Calculated properties

Task: estimate the r²SCAN result for Cd at the (11-21)[1-100] symmetric tilt grain boundary in hcp Ti (most stable site, one solute atom per 0.74 nm²).
Answer: shortest Cd-Ti distance from the solute 2.81 Å and atomic volume of the Cd solute (Voronoi) 18.0 Å3